{"formula": "Ba2AgO4", "sg": "I4/mmm, No. 139", "case": "spin-orbit: if heavy", "xc": "linear response in r2SCAN", "electron-phonon coupling λ": 0.24}